Computed values

compound; symmetry; measured; method; result
TlYSe4; I4/mcm; -; r2SCAN+rVV10; B0 46 GPa
rhombohedral Pb2HfSnO6; R3, no. 146; -; r2SCAN+rVV10 with the gap of HSE06, with independent particles; "film k at 193 nm 1.21; film refractive index at 193 nm 2.37"
triclinic Ca9Hg11O20; P-1, no. 2; -; r2SCAN0, of the electrons alone, at long wavelengths; "refraction index 1.714; Δn 0.067"
hexagonal Ba3Pd2S; P63/mmc, no. 194; -; r2SCAN; "volumetric mass density 5.40 g/cm3; energy relative to competing phases 105 meV per atom; cohesive energy (E_coh) 3.97 eV per atom"
monoclinic Sr2CaSbO6; P21/c, no. 14; -; r2SCAN, harmonic; "phonon cutoff frequency from r2SCAN 690 1/cm; lowest r2SCAN phonon frequency at zone-boundary points q = G/2 (negative if imaginary) 58 1/cm; r2SCAN first phonon gap ω_top/ω_bottom (no gap = 1) 1.29; r2SCAN harmonic volumetric specific heat at 298 K 2.4 MJ/(m³·K)"
zinc-blende BN; -; formation enthalpy -266.8 kJ/mol (cubic (c-BN), 298 K, fluorine combustion calorimetry); HSEsol; heat of formation -1.4 eV per atom
cubic RbAu; Pm-3m, no. 221; density 6.78 g/cm³ (CsCl type); r2SCAN; "volumetric mass density 6.79 g/cm3; energy relative to competing phases 23 meV per atom"
tetragonal PtS; P42/mmc, no. 131; -; r2SCAN; B0 144 GPa